First-principles data

| Compound | Symmetry | Functional | Result |
|---|---|---|---|
| Li4Np3Se8 | R-3m, no. 166 | r²SCAN+rVV10 | nearest neighbours (Li–Se) 2.47 Å; nearest neighbours (Li–Li) 2.69 Å; nearest neighbours (Np–Se) 2.82 Å |
| K3Ca4F12 | Im-3, no. 204 | r2SCAN meta-GGA | nearest neighbours (Ca–F) 2.24 Å; nearest neighbours (K–F) 2.70 Å |
| KCuPaSe4 | P21/m, no. 11 | r²SCAN+rVV10 | nearest neighbours (Cu–Se) 2.34 Å; nearest neighbours (Pa–Se) 2.71 Å; nearest neighbours (K–Se) 3.25 Å |
| Sb3Se4 | C2/m, no. 12 | r²SCAN+rVV10 | nearest neighbours (Sb–Se) 2.79 Å |
| Pd7Ge2Te | I4/mmm, no. 139 | r2SCAN meta-GGA | nearest neighbours (Pd–Ge) 2.47 Å; nearest neighbours (Pd–Te) 2.86 Å |
| BaAlSbS4 | P21/m, no. 11 | r²SCAN+rVV10 | nearest neighbours (Al–S) 2.18 Å; nearest neighbours (Sb–S) 2.48 Å; nearest neighbours (Ba–S) 3.05 Å |
| AgRhIrO6 | P-31c, no. 163 | r2SCAN meta-GGA | nearest neighbours (Ir–O) 1.93 Å; nearest neighbours (Rh–O) 1.96 Å; nearest neighbours (Ag–O) 2.29 Å |
| C9H14Cl2OTi | P21, no. 4 | r²SCAN+rVV10 | nearest neighbours (H–C) 1.08 Å; nearest neighbours (C–C) 1.41 Å; nearest neighbours (C–O) 1.43 Å; nearest neighbours (Ti–C) 2.12 Å; nearest neighbours (Ti–Cl) 2.30 Å |